{"compound": "WMo3O12", "space_group": "Pm", "system": "+2% biaxial strain in the (001) plane, other dimensions held", "method": "rev-vdW-DF2", "energy relative to the unstrained cell [meV/atom]": 7.847, "mean in-plane stress, positive in tension [GPa]": 5.046}
{"compound": "cubic Sc2O3", "space_group": "Ia-3, no. 206", "system": "sheared by +1.12% between the [001] and [110] axes", "method": "DFT-PBE", "energy relative to the unstrained cell [meV/atom]": 0.393, "shear stress [GPa]": 0.944}
{"compound": "TiZrHfN3", "space_group": "Imm2, no. 44", "system": "under biaxial strain of -1% in the (001) plane", "method": "PET-OMAD-S (machine-learned potential)", "energy relative to the unstrained cell [meV/atom]": 3.286, "mean in-plane stress, positive in tension [GPa]": -4.987}
{"compound": "BaSrTi2O6", "space_group": "Cm", "system": "+4.5% shear strain between [100] and [010]", "method": "DFT-PBEsol", "energy relative to the unstrained cell [meV/atom]": 3.537, "shear stress [GPa]": 2.407}
{"compound": "MgSnO2", "system": "nanosheet, uniaxial ε = -1.5% along the shortest lattice translation", "method": "DFT-r2SCAN", "energy relative to the unstrained cell [meV/atom]": 1.142, "uniaxial stress, positive in tension [N/m]": -0.532}
{"compound": "GeSi5", "space_group": "C2/m, no. 12", "system": "-1% [010] uniaxial strain", "method": "Tersoff (force field)", "energy relative to the unstrained cell [meV/atom]": 0.890, "uniaxial stress, positive in tension [GPa]": -1.398}
{"compound": "Ti2HfSe6", "system": "nanosheet, ΔL/L0 = +2.4% along the in-plane direction orthogonal to a shortest lattice vector, other dimensions clamped", "method": "PET-OMat-S (machine-learned potential)", "energy relative to the unstrained cell [meV/atom]": 4.027, "uniaxial stress, positive in tension [N/m]": 1.376}
{"compound": "Al2NP", "space_group": "P-4m2", "system": "+1.6% biaxial strain in the (110) plane", "method": "DFT-PBE", "energy relative to the unstrained cell [meV/atom]": 4.476, "mean in-plane stress, positive in tension [GPa]": 2.891}